(10-10)-oriented InBiO<sub>2</sub> surface (P6<sub>3</sub>/mmc), 14.5 Å film; r2SCAN; D(E) averaged from about 0.2 eV below to about 0.2 eV above E<sub>F</sub> 0.151 states/eV per atom
(110)-oriented ScNi<sub>2</sub>Zn surface (P4/mmm), 4.4 Å film; PBEsol+DMFT; calculated energy gap 0.0 eV
(11-20)-oriented BaPt surface (P6<sub>3</sub>/mmc), 12.5 Å film; HSE06 (remark: doubtful: it includes the strain energy of another functional's geometry); surface energy 0.6 J/m^2
NbAu2 (P6/mmm), Zr substituting for Nb, 1 in 9; LDA; D(E) averaged from about 0.4 eV below to about 0.4 eV above E<sub>F</sub> 0.359 states/eV per atom
Cs<sub>2</sub>OsO<sub>2</sub>F<sub>4</sub> (I4/mmm), point defect N<sub>O</sub>, 1 in 8; PBEsol; substitutional energy 3.7 eV
β-lutetium pyrosilicate, point defect Ba<sub>Lu</sub>, 1 in 6; BLYP (remark: doubtful: it includes the strain energy of another functional's geometry); substitutional energy 3.9 eV
HfNbSnS<sub>6</sub> (P312); HSE06+D3(BJ) (remark: doubtful: it includes the strain energy of another functional's geometry); formation energy -1.1 eV/atom
PdSnS<sub>4</sub> (C2/m), neutral point defect Sn<sub>Pd</sub>, 36-atom cell, from the pure elements; r2SCAN+D3(BJ); ΔE<sub>f</sub> -0.8 eV